Computed values

Q: What does DFT-HSE06 give for an iron interstitial defect next to gold on a lattice site in diamond cubic silicon (No. 227) (charge -1, spin 2, about Cs symmetry, nucleus: Si with 4 Si at 2.36 Å, 6.05 Å from the atom with the most spin, mean of 2 alike) (remark: the ground state is unsure)?
A: The net spin on the atom (in its Voronoi cell) is 0.019 electrons, the net s spin on the atom (in its PAW sphere) is 0.002 electrons, the net p spin on the atom (in its PAW sphere) is 0.007 electrons and the net d spin on the atom (in its PAW sphere) is 0.001 electrons.

Task: estimate the LAK on r2SCAN geometries result for an O atom (bonded to 1 In and 2 Ga; 2.54 Å from the defect) at an O vacancy (charge +2; the missing O was bonded to 2 Ga and 1 Zn; nearest metals Ga at 2.1 Å, Ga at 2.4 Å, Ga at 2.8 Å, Ga at 3.0 Å and Zn at 3.2 Å) in amorphous indium gallium zinc oxide with an atomic ratio of In:Ga:Zn = 1:4:1 (remark: such values missed their lab check; a learned potential made the glass).
Answer: quadrupole coupling C_Q of ¹⁷O 5.75 MHz

Q: What does G0W0@ωB97X-D3(BJ)//ωB97X-D3(BJ) give for gaseous GeBr3I (name: tribromoiodogermane)?
A: The binding energy of occupied level 7 (counted from the highest, with levels of like energy grouped) is 17.6 eV.

Task: estimate the DFT-r2SCAN result for substitutional Ge at the Si site near the interface between SiO2 and the polar faces of 4H-SiC (1.4 Å into the 4H-SiC from interface 2, the C face, (000-1), of 4H-SiC against SiO2, at a site bonded to 4 C, Fermi level at the VBM of 4H-SiC, against Ge and Si) (remark: one site in one model; not checked against measurements).
Answer: formation energy (charge 0) 1.37 eV

Task: estimate the HSE06-D3(BJ)//r2SCAN+rVV10 with a ωB97M-V cluster correction result for the etch step (*Ge)GeCl3 + H(g) → *Ge• + GeHCl3(g) (H• breaking the last Ge-Ge back bond; once the site has reacted with 2 Cl2) on (100) surface of Si0.5Ge0.5 in the 2×1 reconstruction with one Cl at each end of every dimer (at a site with one Ge that starts bonded to Cl at 2.17, Cl at 2.17, Cl at 2.19 and Ge at 2.57 Å, whose 2.57 Å bond breaks, 1.22 nm² cell) (remark: not checked against measurements; includes the strain of a crowded layer; one random arrangement of the alloy).
Answer: adsorption energy before reaction (negative if bound) 0.03 eV

Q: What does r2SCAN+rVV10 give for the band of the Ge-H stretch of GeH bonded to three Ge (2 modes per cell) beside the reacting site before the step B2H6(g) → BH3* + BH3(g) (at two bonded surface atoms (bare Ge and bare Ge)) on otherwise H-covered Ge(110) (1.4 nm² cell)?
A: The harmonic wavenumber (intensity-weighted mean) is 2034 cm-1, the anharmonic wavenumber (Morse estimate) is 1953 cm-1 and the harmonic wavenumber with D in place of H is 1448 cm-1.

Task: estimate the r2SCAN+rVV10 result for α-In2Se3-type monolayer AlInS3 (S-Al-S-In-S, bottom to top) (the polar form is the one with its fourfold metal below, uniform polarization reversal at fixed lattice, starting with the fourfold metal below and sixfold above, s is the path length over all atoms) (remark: not checked against measurements).
Answer: electrostatic potential step at s = 0.34 Å (vacuum above minus below) -1.96 V, electrostatic potential step at s = 0.68 Å (vacuum above minus below) -1.84 V, electrostatic potential step at s = 1.13 Å (vacuum above minus below) -1.57 V, electrostatic potential step at s = 1.48 Å (vacuum above minus below) -1.30 V, electrostatic potential step at s = 1.85 Å (vacuum above minus below) -0.90 V and electrostatic potential step at s = 2.25 Å (vacuum above minus below) -0.33 V

Q: What does HSE06 on r2SCAN+rVV10 geometries give for wurtzite AlN containing 8.33 at.% yttrium relative to total cations ((0001) film at +3% biaxial strain, one quasi-random Al44Y4N48 cell, lowest unconstrained path found for polarization reversal in 48 formula units) (remark: not checked against measurements)?
A: The switching barrier is 59.7 meV per formula unit.

Q: What does vdW-DF2 give for BCl3 on clean Ru(10-10) (coverage 1.09 per nm², intact) (remark: the same calculation in r2SCAN+rVV10 missed its lab check; at best metastable, as a reacted form is lower in r2SCAN+rVV10)?
A: The adsorption energy (negative if bound) is -1.07 eV.

Task: estimate the transition-state theory on RPBE with PBEsol's prefactor result for an O adatom on Ir(110) (remark: the same calculation in r2SCAN+rVV10 missed its lab check on barriers).
Answer: rate per path of hopping in the second easiest direction (25 °C) 4.3e-06 s⁻¹, rate per path of hopping in the second easiest direction (100 °C) 0.022 s⁻¹, rate per path of hopping in the second easiest direction (250 °C) 380 s⁻¹ and rate per path of hopping in the second easiest direction (400 °C) 85000 s⁻¹

Q: What does r2SCAN+rVV10//rev-vdW-DF2 give for the reaction Cu(P(CH3)3)(Cp)* → Cu(P(CH3)3)* + (Cp)* on Al-terminated θ-CuAl2(001) precovered with 15.9 Al per nm² (1.83 nm² cell) (remark: the same calculation in rev-vdW-DF2 missed its lab check on clean surfaces' barriers; an adsorbed state may be short-lived; the saddle has no imaginary mode on a rigid slab; the saddle is mainly another motion than the bond's breaking)?
A: The activation barrier from the adsorbed reactant is 0.20 eV.

Task: estimate the r2SCAN-D4//ωB97X-D3(BJ) result for the gas-phase ligand exchange NiCl2 + SiH(CH3)3 → NiHCl + SiCl(CH3)3 (remark: not checked against measurements; the saddle lies below the separated products).
Answer: activation enthalpy at 298 K (from separated reactants, triplet path) 22.3 kJ/mol

Task: estimate the PBEsol on HSE06 geometries result for a silicon-on-carbon antisite next to boron replacing carbon in 4H-silicon carbide (4H polytype, charge 0, spin 1/2, on the quasi-cubic site of C and the quasi-cubic site of C, about C1 symmetry, nucleus: C with 4 Si at 1.88 to 1.90 Å, 6.15 Å from the atom with the most spin).
Answer: isotropic ¹³C hyperfine coupling a 11.0 MHz, axial ¹³C hyperfine coupling b (A∥ = a + 2b) 4.08 MHz and net spin on the atom (in its Voronoi cell) 0.041 electrons

Q: What does r2SCAN molecular dynamics give for one impact of a neutral 5 eV H atom on reconstructed adsorbate-free β-Si3N4(0001) (incident along the normal, on a line that passes 1.78 Å from N 0.8 Å below the top and 0.46 Å from Si 1.9 Å below the top, slab at 0 K, depths below the host's highest atom, negative above it) (remark: one trajectory, not a mean)?
A: The depth of the projectile (at 0.3 fs) is -1.46 Å, the depth of the projectile (at 2.3 fs) is -0.83 Å, the depth of the projectile (at 4.3 fs) is -0.20 Å, the depth of the projectile (at 6.4 fs) is 0.43 Å, the depth of the projectile (at 8.7 fs) is 0.90 Å and the depth of the projectile (at 10 fs) is 0.88 Å.

Task: estimate the binary-encounter-Bethe (BEB) theory on G0W0 levels//ωB97X-D3(BJ) result for gaseous SnEt3Cl (name: chlorotriethyltin) (remark: not checked against measurements).
Answer: electron-impact ionization rate coefficient (Maxwellian electrons, kT = 2 eV) 6.2e-16 m³/s, electron-impact ionization rate coefficient (Maxwellian electrons, kT = 3 eV) 5.3e-15 m³/s, electron-impact ionization rate coefficient (Maxwellian electrons, kT = 5 eV) 3.6e-14 m³/s and electron-impact ionization rate coefficient (Maxwellian electrons, kT = 10 eV) 1.9e-13 m³/s

Task: estimate the DFT-r2SCAN result for iron replacing gallium next to aluminum replacing gallium in hexagonal gallium nitride (net spin 5 μB at charge 0 and 4 μB at charge -1) (remark: one charge would lose its carrier to a band; such energies were too low in their lab check).
Answer: vertical photoionization energy (electron release from charge -1) 0.38 eV and vertical emission energy if radiative (hole capture at charge -1) 1.98 eV

Q: What does G0W0@ωB97X-D3(BJ)//ωB97X-D3(BJ) give for gaseous YCl (name: yttrium monochloride) (remark: not checked against measurements)?
A: The binding energy of occupied level 1 (counted from the highest, with levels of like energy grouped) is 6.5 eV, the binding energy of occupied level 2 (counted from the highest, with levels of like energy grouped) is 11.7 eV, the binding energy of occupied level 3 (counted from the highest, with levels of like energy grouped) is 12.4 eV, the binding energy of occupied level 4 (counted from the highest, with levels of like energy grouped) is 24.0 eV and the binding energy of occupied level 5 (counted from the highest, with levels of like energy grouped) is 34.3 eV.

Q: What does CCSD(T)//ωB97X-D3(BJ) give for Cl atom loss from gaseous Zn(SiCl3)Cl to form Zn(SiCl3) (remark: not checked against measurements)?
A: The bond dissociation energy at 0 K is 4.55 eV.

Q: What does r2SCAN+rVV10 give for tetragonal (P4mm) BaTiO3(001) sandwiched between short-circuited Pt(001) electrodes (17 cation planes thick, ending in BaO, fcc Pt strained to fit the film, abrupt single-domain model, with Sr in place of all the outermost cations at its top interface, polarized away from the top interface) (remark: not checked against measurements)?
A: The shift of the top interface's electron barrier from the stoichiometric interface's is 0.29 eV.

Q: What does B3LYP-D4/C-PCM give for the second transition state in the aqueous cleavage of the Ti-O bond of Ti(OSiH3)2(OH)-OSiH3 (a cluster model of a silicate of Ti) by HF2⁻ (3 further explicit waters, etchant at 1 mol/L, a path on which the metal first binds the new group; at this point: Ti-F forms)?
A: The Ti-O distance (bond to the leaving group) is 1.809 Å, the magnitude of the imaginary frequency is 59 cm-1, the Ti-F distance (forming bond) is 2.906 Å and the angle between the forming bond and the bond to the leaving group is 171 degrees.

Task: estimate the r2SCAN+rVV10 result for a 5-atom In cluster on Ag(111) (unreacted with the surface) (remark: this method missed its lab check; a larger cell may hold a lower, longer shape).
Answer: energy of the heaped or upright form less the flat-lying form 0.61 eV

Task: estimate the DD-RSH-CAM result for niobium replacing indium in InAlP2 (No. 115) (remark: a charge may not be stable).
Answer: highest stable charge 2 e

Q: What does PBEsol on r2SCAN geometries give for an extra Mo atom in amorphous Hf2Si2O5N2 (charge +3, Fermi level at mid-gap, mean over cells' lowest sites) (remark: not checked against measurements; a learned potential made the glass)?
A: The solution energy (against bulk Mo) is 2.65 eV and the solution energy (against a free Mo atom) is -4.47 eV.

Task: estimate the LAK with a full core hole on r2SCAN geometries result for the O atom (of those within 4 Å) whose 1s level changes most at an O vacancy (charge 0) in indium zinc oxide (amorphous, 2 In per 1 Zn) (remark: such values missed their lab check; a learned potential made the glass; some sites may ionize in a larger cell; some sites aren't minima in HSE06; some sites include a lasting rearrangement of the glass).
Answer: centroid of the O K-edge absorption (over 528 to 548 eV, with 1 eV broadening, calibrated to ZnO's measured peak, mean over the 6 sites where it's bonded to 3 In and 1 Zn) 538.11 eV, centroid of the O K-edge absorption (over 528 to 548 eV, with 1 eV broadening, calibrated to ZnO's measured peak, mean over the 5 sites where it's bonded to 4 In) 537.98 eV, shift of the onset of the O K-edge absorption (relative to the same atom without the defect, mean over 23 sites) -0.31 eV, shift of the onset of the O K-edge absorption (relative to the same atom without the defect, lowest of 23 sites) -1.22 eV, shift of the onset of the O K-edge absorption (relative to the same atom without the defect, highest of 23 sites) 0.48 eV and scatter (1σ) of the shift of the onset of the O K-edge absorption (over 23 sites) 0.38 eV